Relaxed structures from a DFT study of these cases:
- tetraisopropoxohafnium adsorbed on amorphous HfO2 with 6.7 OH per nm²
- the reaction O-H* + Hf(OiPr)4 → O-Hf(OiPr)3* + iPrOH (Hf(OiPr)4 = tetraisopropoxohafnium) on amorphous HfO2 with 6.7 OH per nm²
- the reaction Hf(OiPr)4 → Hf(OiPr)3* + OiPr* (Hf(OiPr)4 = tetraisopropoxohafnium) on amorphous HfO2 with 6.7 OH per nm²

They can include metastable forms and reference structures, such as a clean host or a free molecule. Learned potentials proposed many of the starting structures, and made any amorphous part.

A slab (C12H56Hf57O130), relaxed in r2SCAN+rVV10 with the first 98 atoms held:
255
Lattice="15.2472 0 0 -0.319 15.6743 0 0 0 35" pbc="T T F"
H 7.604 2.005 6
H -0.179 9.842 6
O 8.225 2.324 6.655
O 0.442 10.161 6.655
H 1.45 0.731 7.021
H 4.524 0.804 7.006
H 8.914 8.568 7.021
H 11.988 8.641 7.006
O 8.821 7.727 7.479
O 1.038 15.564 7.479
O 3.826 1.022 7.627
O 11.291 8.86 7.627
H 10.919 1.131 7.691
H 3.136 8.968 7.691
O 7.547 5.319 7.87
O -0.236 13.156 7.87
O 5.129 7.232 8.066
O 12.593 15.069 8.066
Hf 7.816 3.453 8.209
H 10.625 4.383 8.22
Hf 0.032 11.29 8.209
H 2.842 12.22 8.22
O 5.897 3.012 8.3
O 10.089 3.586 8.312
O 13.361 10.85 8.3
O 2.306 11.423 8.312
O 10.721 0.922 8.61
Hf 7.031 7.106 8.558
O 2.938 8.759 8.61
Hf 14.495 14.944 8.558
O 2.511 3.734 8.75
O 9.975 11.571 8.75
O 11.856 6.194 8.916
Hf 10.344 7.409 8.914
O 4.073 14.031 8.916
Hf 2.561 15.247 8.914
Hf 4.123 2.649 8.981
H 1.353 7.215 8.958
Hf 11.587 10.486 8.981
H 8.817 15.052 8.958
O 14.827 1.235 9.287
O 7.044 9.072 9.287
O 0.89 6.638 9.578
O 8.354 14.475 9.578
O 14.596 4.25 9.751
Hf 4.214 7.455 9.782
O 6.813 12.088 9.751
Hf 11.678 15.292 9.782
O 8.764 6.704 9.932
O 0.981 14.541 9.932
Hf 10.463 2.474 10.042
Hf 2.68 10.312 10.042
O 3.262 1.059 10.13
O 8.433 2.797 10.117
Hf 1.417 4.688 10.109
O 10.726 8.896 10.13
O 0.65 10.634 10.117
Hf 8.881 12.526 10.109
Hf 13.088 5.505 10.356
O 3.423 5.713 10.39
O 6.07 6.754 10.431
Hf 5.305 13.342 10.356
O 10.887 13.55 10.39
O 13.534 14.591 10.431
O 11.571 4.074 10.567
O 3.788 11.911 10.567
O 12.37 1.489 10.836
Hf 14.381 2.308 10.78
O 4.586 9.326 10.836
Hf 6.598 10.145 10.78
O 4.514 3.097 10.872
O 11.978 10.934 10.872
O 10.217 0.44 10.973
O 13.995 7.212 10.951
O 2.434 8.277 10.973
O 6.212 15.049 10.951
O 1.076 2.909 11.216
O 8.54 10.746 11.216
O 6.831 4.718 11.661
Hf 7.788 6.702 11.7
Hf 0.68 7.495 11.69
O 14.295 12.555 11.661
Hf 0.005 14.54 11.7
Hf 8.144 15.332 11.69
Hf 4.758 4.939 11.828
Hf 12.222 12.776 11.828
Hf 2.804 2.056 11.92
Hf 10.268 9.893 11.92
O 0.854 5.526 11.956
O 8.318 13.363 11.956
O 11.955 6.266 12.061
O 4.172 14.104 12.061
O 10.081 2.694 12.168
Hf 8.046 3.218 12.179
O 13.575 4.257 12.203
O 2.298 10.531 12.168
Hf 0.263 11.055 12.179
O 5.792 12.094 12.203
O 1.734 0.35 12.335
O 14.596 0.896 12.267
O 7.28 1.349 12.326
O 9.199 8.184 12.333
O 6.81 8.726 12.265
O 14.742 9.187 12.328
O 1.409 13.026 12.549
O 3.048 4.081 12.595
Hf 11.332 4.378 12.643
O 9.186 5.19 12.563
O 10.503 11.922 12.581
Hf 3.524 12.231 12.634
Hf 3.593 8.73 12.743
Hf 11.348 0.871 12.77
O 4.587 6.866 12.79
Hf 13.143 7.801 12.768
O 12.058 14.714 12.786
Hf 5.356 15.65 12.756
O 4.193 1.229 13.155
O 11.685 9.087 13.158
O 9.624 0.03 13.491
O 12.128 2.605 13.504
O 1.852 7.916 13.468
O 4.348 10.466 13.496
Hf 14.957 4.737 13.605
O 14.563 6.744 13.596
Hf 7.173 12.564 13.607
O 6.739 14.556 13.589
O 7.344 6.662 13.727
O 14.815 14.502 13.725
O 5.153 4.568 13.914
O 12.623 12.387 13.894
Hf 0.566 0.941 13.986
Hf 8.038 8.767 13.989
O 2.177 2.285 14.23
O 9.648 10.111 14.221
O 0.105 11.416 14.247
O 14.925 2.777 14.286
O 7.903 3.543 14.264
O 7.146 10.601 14.259
O 10.685 4.76 14.539
O 2.921 12.658 14.529
Hf 3.082 4.219 14.579
Hf 10.54 12.055 14.561
Hf 5.472 6.687 14.747
Hf 12.939 14.537 14.737
O 1.389 5.277 14.805
Hf 8.745 5.513 14.752
O 4.037 8.377 14.833
O 8.847 13.108 14.808
Hf 0.957 13.349 14.754
O 11.806 0.536 14.883
H 15.01 7.166 14.914
H 7.184 14.954 14.873
O 5.929 1.381 14.954
O 13.377 4.534 14.999
O 13.415 9.25 15.013
O 9.451 7.585 15.06
Hf 5.35 10.148 15.145
O 5.638 12.331 15.112
O 1.65 15.43 15.07
Hf 3.647 1.022 15.152
Hf 13.13 2.326 15.161
Hf 11.139 8.871 15.157
O 12.253 7.103 15.28
O 4.443 14.927 15.313
O 14.25 0.59 15.385
Hf 6.189 3.415 15.379
Hf 2.199 7.294 15.376
O 6.47 8.415 15.398
Hf 13.647 11.277 15.368
O 11.217 13.775 15.545
Hf 9.637 15.112 15.47
O 3.739 5.946 15.622
O 4.113 3.027 15.813
O 0.132 7.419 15.835
O 11.566 10.876 15.816
O 7.529 15.191 15.812
O 6.822 5.359 15.852
O 14.274 13.221 15.857
H 9.386 2.063 16.138
Hf 11.893 5.296 16.07
Hf 4.096 13.101 16.102
O 9.714 1.263 16.561
Hf 6.241 0.321 16.717
O 9.794 5.336 16.695
O 4.203 10.941 16.711
O 1.984 13.146 16.705
O 12.197 3.221 16.802
Hf 13.744 8.183 16.797
O 2.326 8.52 16.953
H 3.48 10.35 16.998
O 6.679 2.418 17.143
O 4.205 0.889 17.239
O 11.674 8.702 17.241
O 14.127 10.312 17.169
H 10.062 12.724 17.264
H 11.747 2.671 17.494
H 9.418 5.796 17.451
H 1.555 8.582 17.538
H 1.592 13.591 17.461
H 4.16 1.791 17.579
O 13.038 6.254 17.59
H 11.608 9.583 17.627
O 5.2 14.096 17.613
O 9.677 14.703 17.614
H 13.843 1.14 17.792
H 7.7 12.934 17.778
H 7.355 2.609 17.857
H 14.607 10.489 17.981
C 9.773 13.357 18.109
H 7.598 4.97 18.235
H 5.765 13.78 18.323
H 13.406 5.888 18.395
O 7.455 0.218 18.451
O 14.873 8.284 18.479
C 8.419 12.876 18.599
Hf 9.597 0.851 18.69
H 11.835 13.523 18.684
C 13.707 0.842 18.832
H 13.078 15.469 18.837
O 11.43 1.62 18.854
O 8.591 2.612 18.923
H 8.487 11.837 18.93
H -0.117 7.533 19.015
H 9.85 4.219 19.121
C 10.881 13.248 19.139
H 7.056 0.652 19.215
H 14.677 0.918 19.33
C 7.798 4.845 19.302
H 8.066 13.49 19.43
C 12.668 1.696 19.541
H 12.995 2.747 19.508
H 10.96 12.221 19.502
C 8.911 3.84 19.556
H 8.05 5.82 19.728
H 6.874 4.502 19.774
H 10.688 13.906 19.989
O 9.468 0.091 20.474
H 6.676 14.782 20.841
H 12.227 0.226 21.045
C 12.527 1.274 20.991
C 9.124 3.623 21.046
H 9.912 2.889 21.217
H 13.479 1.392 21.514
H 11.773 1.868 21.506
H 8.204 3.248 21.502
H 9.402 4.556 21.541
H 8.925 14.073 21.583
C 8.663 15.142 21.633
H 7.179 0.643 21.717
C 7.145 15.261 21.702
H 6.758 14.79 22.607
H 10.399 15.626 22.831
C 9.635 0.062 22.872
H 9.399 1.126 22.944
H 8.951 15.239 23.773

A slab (C12H56Hf57O130), relaxed in r2SCAN+rVV10 with the first 98 atoms held:
255
Lattice="15.2472 0 0 -0.319 15.6743 0 0 0 35" pbc="T T F"
H 7.604 2.005 6
H -0.179 9.842 6
O 8.225 2.324 6.655
O 0.442 10.161 6.655
H 1.45 0.731 7.021
H 4.524 0.804 7.006
H 8.914 8.568 7.021
H 11.988 8.641 7.006
O 8.821 7.727 7.479
O 1.038 15.564 7.479
O 3.826 1.022 7.627
O 11.291 8.86 7.627
H 10.919 1.131 7.691
H 3.136 8.968 7.691
O 7.547 5.319 7.87
O -0.236 13.156 7.87
O 5.129 7.232 8.066
O 12.593 15.069 8.066
Hf 7.816 3.453 8.209
H 10.625 4.383 8.22
Hf 0.032 11.29 8.209
H 2.842 12.22 8.22
O 5.897 3.012 8.3
O 10.089 3.586 8.312
O 13.361 10.85 8.3
O 2.306 11.423 8.312
O 10.721 0.922 8.61
Hf 7.031 7.106 8.558
O 2.938 8.759 8.61
Hf 14.495 14.944 8.558
O 2.511 3.734 8.75
O 9.975 11.571 8.75
O 11.856 6.194 8.916
Hf 10.344 7.409 8.914
O 4.073 14.031 8.916
Hf 2.561 15.247 8.914
Hf 4.123 2.649 8.981
H 1.353 7.215 8.958
Hf 11.587 10.486 8.981
H 8.817 15.052 8.958
O 14.827 1.235 9.287
O 7.044 9.072 9.287
O 0.89 6.638 9.578
O 8.354 14.475 9.578
O 14.596 4.25 9.751
Hf 4.214 7.455 9.782
O 6.813 12.088 9.751
Hf 11.678 15.292 9.782
O 8.764 6.704 9.932
O 0.981 14.541 9.932
Hf 10.463 2.474 10.042
Hf 2.68 10.312 10.042
O 3.262 1.059 10.13
O 8.433 2.797 10.117
Hf 1.417 4.688 10.109
O 10.726 8.896 10.13
O 0.65 10.634 10.117
Hf 8.881 12.526 10.109
Hf 13.088 5.505 10.356
O 3.423 5.713 10.39
O 6.07 6.754 10.431
Hf 5.305 13.342 10.356
O 10.887 13.55 10.39
O 13.534 14.591 10.431
O 11.571 4.074 10.567
O 3.788 11.911 10.567
O 12.37 1.489 10.836
Hf 14.381 2.308 10.78
O 4.586 9.326 10.836
Hf 6.598 10.145 10.78
O 4.514 3.097 10.872
O 11.978 10.934 10.872
O 10.217 0.44 10.973
O 13.995 7.212 10.951
O 2.434 8.277 10.973
O 6.212 15.049 10.951
O 1.076 2.909 11.216
O 8.54 10.746 11.216
O 6.831 4.718 11.661
Hf 7.788 6.702 11.7
Hf 0.68 7.495 11.69
O 14.295 12.555 11.661
Hf 0.005 14.54 11.7
Hf 8.144 15.332 11.69
Hf 4.758 4.939 11.828
Hf 12.222 12.776 11.828
Hf 2.804 2.056 11.92
Hf 10.268 9.893 11.92
O 0.854 5.526 11.956
O 8.318 13.363 11.956
O 11.955 6.266 12.061
O 4.172 14.104 12.061
O 10.081 2.694 12.168
Hf 8.046 3.218 12.179
O 13.575 4.257 12.203
O 2.298 10.531 12.168
Hf 0.263 11.055 12.179
O 5.792 12.094 12.203
O 1.733 0.35 12.337
O 14.596 0.898 12.27
O 7.279 1.349 12.325
O 9.199 8.185 12.334
O 6.808 8.729 12.267
O 14.743 9.188 12.328
O 3.048 4.08 12.595
Hf 11.338 4.375 12.645
O 9.184 5.192 12.563
O 10.505 11.921 12.576
Hf 3.522 12.233 12.634
O 1.409 13.029 12.551
Hf 3.595 8.731 12.743
Hf 11.344 0.867 12.774
O 4.588 6.864 12.791
Hf 13.143 7.796 12.775
O 12.054 14.711 12.792
Hf 5.357 15.654 12.753
O 4.192 1.228 13.157
O 11.692 9.095 13.155
O 9.619 0.034 13.496
O 12.129 2.598 13.503
O 1.856 7.915 13.468
O 4.348 10.467 13.498
Hf 14.962 4.736 13.601
O 14.577 6.748 13.591
Hf 7.17 12.565 13.603
O 6.732 14.556 13.592
O 7.342 6.663 13.728
O 14.809 14.503 13.728
O 5.153 4.565 13.915
O 12.621 12.392 13.898
Hf 0.564 0.939 13.99
Hf 8.036 8.77 13.988
O 2.177 2.282 14.232
O 9.647 10.115 14.216
O 0.105 11.42 14.248
O 14.929 2.777 14.29
O 7.903 3.541 14.264
O 7.148 10.606 14.264
O 10.672 4.739 14.542
O 2.921 12.659 14.531
Hf 3.082 4.216 14.58
Hf 10.544 12.057 14.554
Hf 5.473 6.686 14.749
Hf 12.933 14.537 14.746
O 1.391 5.275 14.808
Hf 8.74 5.512 14.754
O 4.04 8.376 14.833
O 8.859 13.13 14.761
Hf 0.954 13.35 14.756
O 11.802 0.529 14.89
H 15.014 7.164 14.911
H 7.172 14.939 14.885
O 5.932 1.369 14.958
O 13.374 4.547 14.965
O 13.428 9.254 15.013
O 9.448 7.589 15.059
Hf 11.136 8.87 15.149
Hf 5.35 10.149 15.147
O 5.639 12.332 15.119
O 1.649 15.428 15.072
Hf 3.646 1.019 15.155
Hf 13.133 2.328 15.16
O 12.257 7.108 15.24
O 4.439 14.923 15.333
O 14.247 0.591 15.402
Hf 6.189 3.41 15.377
Hf 2.201 7.293 15.375
O 6.47 8.416 15.399
Hf 13.647 11.279 15.369
Hf 9.628 15.094 15.475
O 3.74 5.944 15.623
O 11.21 13.764 15.567
O 4.114 3.023 15.811
O 0.135 7.416 15.834
O 11.567 10.872 15.807
O 7.515 15.158 15.829
O 6.823 5.353 15.854
O 14.271 13.221 15.862
H 9.546 2.131 16.012
Hf 11.898 5.303 16.05
Hf 4.093 13.096 16.108
O 9.672 1.301 16.483
Hf 6.237 0.317 16.728
O 9.804 5.368 16.693
O 4.202 10.935 16.714
O 1.978 13.14 16.707
O 12.202 3.248 16.77
Hf 13.749 8.191 16.791
O 2.328 8.527 16.948
H 3.478 10.34 16.994
H 8.981 11.997 17.023
O 4.199 0.887 17.244
O 6.633 2.411 17.155
O 11.672 8.697 17.231
O 14.114 10.317 17.177
H 9.457 5.887 17.424
H 7.656 13.096 17.382
H 11.786 2.699 17.507
H 1.554 8.598 17.529
H 1.584 13.584 17.462
H 4.162 1.792 17.579
O 13.033 6.264 17.572
H 11.6 9.579 17.614
O 5.191 14.094 17.631
O 9.645 14.79 17.648
H 11.303 12.611 17.744
H 7.366 2.588 17.815
C 8.52 12.591 17.815
H 14.588 10.502 17.991
H 5.74 13.765 18.347
H 13.342 5.94 18.419
C 9.5 13.581 18.43
O 7.486 0.218 18.469
O 14.882 8.284 18.472
Hf 9.601 1.014 18.613
H 8.056 4.695 18.569
H 8.184 11.895 18.589
H 12.937 15.483 18.574
O 11.473 1.743 18.716
C 10.849 12.932 18.682
O 8.61 2.753 18.792
H 13.429 2.283 18.857
H -0.072 7.515 18.963
H 11.531 13.62 19.178
H 7.063 0.573 19.259
H 10.465 4.554 19.264
H 10.718 12.055 19.323
C 12.695 1.706 19.44
C 8.381 4.021 19.375
H 9.078 13.896 19.389
C 13.196 0.279 19.558
H 6.352 3.521 19.921
H 14.189 0.254 20.013
C 9.657 4.556 19.998
H 12.195 15.376 20.185
O 9.587 0.344 20.44
C 7.254 3.92 20.391
H 9.515 5.574 20.369
H 12.257 3.414 20.692
C 12.532 2.365 20.799
H 9.956 3.92 20.834
H 7.015 4.901 20.806
H 7.548 3.258 21.209
H 8.127 14.569 21.308
H 11.743 1.858 21.36
H 13.462 2.306 21.369
H 10.521 13.93 21.483
C 8.877 15.328 21.593
H 7.676 1.095 22.126
C 10.071 14.611 22.206
H 10.828 15.338 22.51
C 8.549 0.618 22.575
H 9.261 1.4 22.851
H 9.771 14.036 23.084
H 8.231 0.1 23.482

A slab (C12H56Hf57O130), relaxed in r2SCAN+rVV10 with the first 98 atoms held:
255
Lattice="15.2472 0 0 -0.319 15.6743 0 0 0 35" pbc="T T F"
H 7.604 2.005 6
H -0.179 9.842 6
O 8.225 2.324 6.655
O 0.442 10.161 6.655
H 1.45 0.731 7.021
H 4.524 0.804 7.006
H 8.914 8.568 7.021
H 11.988 8.641 7.006
O 8.821 7.727 7.479
O 1.038 15.564 7.479
O 3.826 1.022 7.627
O 11.291 8.86 7.627
H 10.919 1.131 7.691
H 3.136 8.968 7.691
O 7.547 5.319 7.87
O -0.236 13.156 7.87
O 5.129 7.232 8.066
O 12.593 15.069 8.066
Hf 7.816 3.453 8.209
H 10.625 4.383 8.22
Hf 0.032 11.29 8.209
H 2.842 12.22 8.22
O 5.897 3.012 8.3
O 10.089 3.586 8.312
O 13.361 10.85 8.3
O 2.306 11.423 8.312
O 10.721 0.922 8.61
Hf 7.031 7.106 8.558
O 2.938 8.759 8.61
Hf 14.495 14.944 8.558
O 2.511 3.734 8.75
O 9.975 11.571 8.75
O 11.856 6.194 8.916
Hf 10.344 7.409 8.914
O 4.073 14.031 8.916
Hf 2.561 15.247 8.914
Hf 4.123 2.649 8.981
H 1.353 7.215 8.958
Hf 11.587 10.486 8.981
H 8.817 15.052 8.958
O 14.827 1.235 9.287
O 7.044 9.072 9.287
O 0.89 6.638 9.578
O 8.354 14.475 9.578
O 14.596 4.25 9.751
Hf 4.214 7.455 9.782
O 6.813 12.088 9.751
Hf 11.678 15.292 9.782
O 8.764 6.704 9.932
O 0.981 14.541 9.932
Hf 10.463 2.474 10.042
Hf 2.68 10.312 10.042
O 3.262 1.059 10.13
O 8.433 2.797 10.117
Hf 1.417 4.688 10.109
O 10.726 8.896 10.13
O 0.65 10.634 10.117
Hf 8.881 12.526 10.109
Hf 13.088 5.505 10.356
O 3.423 5.713 10.39
O 6.07 6.754 10.431
Hf 5.305 13.342 10.356
O 10.887 13.55 10.39
O 13.534 14.591 10.431
O 11.571 4.074 10.567
O 3.788 11.911 10.567
O 12.37 1.489 10.836
Hf 14.381 2.308 10.78
O 4.586 9.326 10.836
Hf 6.598 10.145 10.78
O 4.514 3.097 10.872
O 11.978 10.934 10.872
O 10.217 0.44 10.973
O 13.995 7.212 10.951
O 2.434 8.277 10.973
O 6.212 15.049 10.951
O 1.076 2.909 11.216
O 8.54 10.746 11.216
O 6.831 4.718 11.661
Hf 7.788 6.702 11.7
Hf 0.68 7.495 11.69
O 14.295 12.555 11.661
Hf 0.005 14.54 11.7
Hf 8.144 15.332 11.69
Hf 4.758 4.939 11.828
Hf 12.222 12.776 11.828
Hf 2.804 2.056 11.92
Hf 10.268 9.893 11.92
O 0.854 5.526 11.956
O 8.318 13.363 11.956
O 11.955 6.266 12.061
O 4.172 14.104 12.061
O 10.081 2.694 12.168
Hf 8.046 3.218 12.179
O 13.575 4.257 12.203
O 2.298 10.531 12.168
Hf 0.263 11.055 12.179
O 5.792 12.094 12.203
O 1.733 0.35 12.337
O 14.597 0.898 12.269
O 7.279 1.349 12.325
O 9.199 8.185 12.334
O 6.808 8.729 12.267
O 14.743 9.188 12.327
O 3.048 4.08 12.596
Hf 11.338 4.375 12.645
O 9.184 5.192 12.563
O 10.506 11.921 12.576
Hf 3.522 12.232 12.634
O 1.409 13.029 12.551
Hf 3.595 8.731 12.743
Hf 11.344 0.867 12.774
O 4.588 6.864 12.791
Hf 13.143 7.797 12.774
O 12.054 14.711 12.792
Hf 5.356 15.653 12.753
O 4.193 1.229 13.158
O 11.691 9.094 13.155
O 9.618 0.034 13.496
O 12.129 2.598 13.503
O 1.856 7.916 13.468
O 4.348 10.467 13.499
Hf 14.961 4.737 13.601
O 14.577 6.748 13.59
Hf 7.17 12.565 13.603
O 6.732 14.556 13.591
O 7.342 6.663 13.728
O 14.809 14.503 13.728
O 5.154 4.565 13.915
O 12.621 12.392 13.898
Hf 0.564 0.939 13.99
Hf 8.037 8.77 13.989
O 2.177 2.282 14.232
O 9.648 10.115 14.217
O 0.106 11.419 14.248
O 14.929 2.777 14.29
O 7.902 3.543 14.263
O 7.148 10.605 14.264
O 10.672 4.739 14.542
O 2.922 12.661 14.531
Hf 3.082 4.217 14.58
Hf 10.545 12.056 14.554
Hf 5.473 6.685 14.749
Hf 12.933 14.537 14.747
O 1.391 5.275 14.808
Hf 8.741 5.512 14.753
O 4.04 8.376 14.832
O 8.859 13.13 14.76
Hf 0.955 13.35 14.755
O 11.801 0.529 14.89
H 15.015 7.165 14.91
H 7.17 14.938 14.884
O 5.932 1.37 14.96
O 13.374 4.547 14.966
O 13.426 9.254 15.012
O 9.449 7.589 15.059
Hf 11.137 8.87 15.15
Hf 5.351 10.15 15.147
O 5.639 12.332 15.119
O 1.65 15.428 15.072
Hf 3.647 1.019 15.156
Hf 13.133 2.327 15.16
O 12.258 7.107 15.243
O 4.44 14.924 15.332
O 14.247 0.591 15.402
Hf 6.19 3.41 15.378
Hf 2.201 7.294 15.375
O 6.471 8.416 15.399
Hf 13.648 11.278 15.369
Hf 9.627 15.092 15.475
O 3.74 5.944 15.624
O 11.211 13.764 15.568
O 4.114 3.023 15.812
O 0.135 7.417 15.833
O 11.568 10.872 15.807
O 7.513 15.156 15.828
O 6.824 5.355 15.854
O 14.272 13.221 15.86
H 9.574 2.133 16.019
Hf 11.898 5.302 16.051
Hf 4.094 13.097 16.108
O 9.668 1.296 16.484
Hf 6.238 0.319 16.729
O 9.803 5.367 16.693
O 4.202 10.936 16.714
O 1.979 13.14 16.706
O 12.198 3.245 16.769
Hf 13.748 8.189 16.79
O 2.328 8.529 16.947
H 3.478 10.341 16.994
H 8.965 11.989 17.016
O 4.199 0.888 17.245
O 6.635 2.412 17.157
O 11.673 8.696 17.232
O 14.115 10.315 17.176
H 9.455 5.884 17.425
H 7.639 13.091 17.362
H 11.787 2.693 17.507
H 1.553 8.599 17.526
H 1.585 13.582 17.463
H 4.162 1.791 17.581
O 13.034 6.263 17.573
H 11.601 9.578 17.617
O 5.191 14.096 17.631
O 9.633 14.781 17.646
H 7.369 2.588 17.817
C 8.497 12.585 17.803
H 11.284 12.606 17.762
H 14.591 10.499 17.989
H 5.737 13.768 18.349
H 13.342 5.942 18.422
C 9.473 13.574 18.428
O 7.485 0.218 18.472
O 14.883 8.281 18.47
Hf 9.603 1.005 18.614
H 8.067 4.69 18.577
H 8.154 11.89 18.574
H 12.924 15.452 18.56
O 11.478 1.729 18.706
C 10.818 12.921 18.696
H 13.44 2.253 18.836
O 8.615 2.746 18.797
H -0.064 7.511 18.955
H 10.486 4.532 19.247
H 11.492 13.606 19.206
H 7.063 0.582 19.258
H 10.677 12.04 19.329
C 12.704 1.683 19.424
C 8.398 4.016 19.381
H 9.042 13.891 19.381
C 13.193 0.252 19.543
H 14.189 0.22 19.991
H 6.374 3.525 19.953
C 9.683 4.547 19.987
H 12.191 15.356 20.176
H 9.552 5.57 20.349
O 9.593 0.332 20.44
C 7.283 3.922 20.411
H 12.288 3.398 20.675
C 12.553 2.346 20.783
H 9.984 3.918 20.828
H 7.052 4.906 20.826
H 7.586 3.263 21.227
H 11.762 1.847 21.348
H 13.485 2.28 21.349
H 8.124 14.566 21.311
H 10.511 13.911 21.493
C 8.877 15.322 21.595
H 7.684 1.099 22.121
C 10.066 14.601 22.212
H 10.828 15.325 22.511
C 8.553 0.618 22.574
H 9.269 1.396 22.85
H 9.763 14.033 23.094
H 8.228 0.104 23.481

A slab (H28Hf56O126), relaxed in r2SCAN+rVV10 with the first 98 atoms held:
210
Lattice="15.2472 0 0 -0.319 15.6743 0 0 0 35" pbc="T T F"
H 7.604 2.005 6
H -0.179 9.842 6
O 8.225 2.324 6.655
O 0.442 10.161 6.655
H 1.45 0.731 7.021
H 4.524 0.804 7.006
H 8.914 8.568 7.021
H 11.988 8.641 7.006
O 8.821 7.727 7.479
O 1.038 15.564 7.479
O 3.826 1.022 7.627
O 11.291 8.86 7.627
H 10.919 1.131 7.691
H 3.136 8.968 7.691
O 7.547 5.319 7.87
O -0.236 13.156 7.87
O 5.129 7.232 8.066
O 12.593 15.069 8.066
Hf 7.816 3.453 8.209
H 10.625 4.383 8.22
Hf 0.032 11.29 8.209
H 2.842 12.22 8.22
O 5.897 3.012 8.3
O 10.089 3.586 8.312
O 13.361 10.85 8.3
O 2.306 11.423 8.312
O 10.721 0.922 8.61
Hf 7.031 7.106 8.558
O 2.938 8.759 8.61
Hf 14.495 14.944 8.558
O 2.511 3.734 8.75
O 9.975 11.571 8.75
O 11.856 6.194 8.916
Hf 10.344 7.409 8.914
O 4.073 14.031 8.916
Hf 2.561 15.247 8.914
Hf 4.123 2.649 8.981
H 1.353 7.215 8.958
Hf 11.587 10.486 8.981
H 8.817 15.052 8.958
O 14.827 1.235 9.287
O 7.044 9.072 9.287
O 0.89 6.638 9.578
O 8.354 14.475 9.578
O 14.596 4.25 9.751
Hf 4.214 7.455 9.782
O 6.813 12.088 9.751
Hf 11.678 15.292 9.782
O 8.764 6.704 9.932
O 0.981 14.541 9.932
Hf 10.463 2.474 10.042
Hf 2.68 10.312 10.042
O 3.262 1.059 10.13
O 8.433 2.797 10.117
Hf 1.417 4.688 10.109
O 10.726 8.896 10.13
O 0.65 10.634 10.117
Hf 8.881 12.526 10.109
Hf 13.088 5.505 10.356
O 3.423 5.713 10.39
O 6.07 6.754 10.431
Hf 5.305 13.342 10.356
O 10.887 13.55 10.39
O 13.534 14.591 10.431
O 11.571 4.074 10.567
O 3.788 11.911 10.567
O 12.37 1.489 10.836
Hf 14.381 2.308 10.78
O 4.586 9.326 10.836
Hf 6.598 10.145 10.78
O 4.514 3.097 10.872
O 11.978 10.934 10.872
O 10.217 0.44 10.973
O 13.995 7.212 10.951
O 2.434 8.277 10.973
O 6.212 15.049 10.951
O 1.076 2.909 11.216
O 8.54 10.746 11.216
O 6.831 4.718 11.661
Hf 7.788 6.702 11.7
Hf 0.68 7.495 11.69
O 14.295 12.555 11.661
Hf 0.005 14.54 11.7
Hf 8.144 15.332 11.69
Hf 4.758 4.939 11.828
Hf 12.222 12.776 11.828
Hf 2.804 2.056 11.92
Hf 10.268 9.893 11.92
O 0.854 5.526 11.956
O 8.318 13.363 11.956
O 11.955 6.266 12.061
O 4.172 14.104 12.061
O 10.081 2.694 12.168
Hf 8.046 3.218 12.179
O 13.575 4.257 12.203
O 2.298 10.531 12.168
Hf 0.263 11.055 12.179
O 5.792 12.094 12.203
O 1.736 0.349 12.336
O 14.595 0.889 12.264
O 7.278 1.347 12.328
O 9.2 8.186 12.336
O 6.812 8.726 12.264
O 14.743 9.184 12.33
O 3.048 4.079 12.595
Hf 11.311 4.39 12.634
O 9.19 5.188 12.55
O 10.512 11.916 12.596
Hf 3.527 12.228 12.634
O 1.407 13.026 12.55
Hf 11.374 0.889 12.744
Hf 3.591 8.726 12.744
O 4.587 6.864 12.79
Hf 13.144 7.802 12.768
O 12.051 14.701 12.79
Hf 5.361 15.641 12.768
O 4.215 1.242 13.159
O 11.679 9.079 13.159
O 9.629 0.075 13.467
O 12.135 2.623 13.489
O 1.847 7.912 13.468
O 4.352 10.46 13.489
Hf 14.955 4.729 13.61
O 14.542 6.729 13.608
Hf 7.172 12.567 13.609
O 6.76 14.567 13.606
O 7.345 6.66 13.728
O 14.809 14.498 13.728
O 5.152 4.564 13.917
O 12.615 12.401 13.917
Hf 0.575 0.93 13.991
Hf 8.039 8.767 13.991
O 2.186 2.274 14.235
O 7.883 3.569 14.244
O 9.651 10.11 14.235
O 0.1 11.407 14.243
O 14.931 2.765 14.26
O 7.148 10.603 14.259
O 10.695 4.799 14.53
O 2.911 12.636 14.53
Hf 3.08 4.212 14.581
Hf 10.544 12.049 14.582
O 11.813 0.54 14.834
O 1.387 5.271 14.801
Hf 8.738 5.509 14.757
Hf 5.472 6.686 14.751
O 4.033 8.377 14.833
O 8.851 13.109 14.803
Hf 0.954 13.347 14.757
Hf 12.936 14.523 14.752
H 15.002 7.149 14.924
H 7.219 14.987 14.922
O 5.945 1.392 15.01
O 13.409 9.229 15.011
Hf 13.131 2.312 15.141
O 13.413 4.492 15.094
O 9.446 7.582 15.066
Hf 5.349 10.149 15.141
O 5.631 12.331 15.091
O 1.662 15.419 15.066
Hf 3.674 1.022 15.163
Hf 11.138 8.859 15.162
O 12.245 7.081 15.3
O 4.463 14.918 15.301
O 14.249 0.579 15.395
Hf 6.187 3.423 15.375
Hf 2.195 7.29 15.375
O 6.468 8.416 15.395
Hf 13.651 11.26 15.374
Hf 9.657 15.126 15.376
O 3.735 5.944 15.62
O 11.2 13.78 15.62
O 4.111 3.028 15.82
O 0.128 7.402 15.843
O 11.575 10.864 15.82
O 7.59 15.24 15.841
O 6.816 5.369 15.858
O 14.28 13.207 15.858
Hf 11.878 5.273 16.085
Hf 4.095 13.108 16.084
O 11.994 3.108 16.711
O 9.771 5.311 16.707
O 4.211 10.944 16.709
O 1.988 13.149 16.707
Hf 6.266 0.318 16.8
Hf 13.732 8.157 16.801
O 10.099 0.672 16.956
H 11.268 2.523 17.001
O 2.32 8.519 16.951
H 3.485 10.356 16.994
O 4.204 0.863 17.246
O 6.662 2.445 17.169
O 11.669 8.697 17.246
O 14.135 10.285 17.165
H 9.326 0.736 17.538
H 9.385 5.778 17.453
H 1.549 8.583 17.535
H 1.6 13.612 17.455
H 4.142 1.747 17.625
O 13.009 6.233 17.61
H 11.603 9.579 17.631
O 5.222 14.068 17.613
H 7.142 2.619 17.983
H 14.605 10.464 17.983
O 7.389 0.406 18.483
H 13.287 5.958 18.485
O 14.85 8.251 18.489
H 5.47 13.807 18.5
H -0.107 7.493 18.998
H 7.375 15.309 18.962
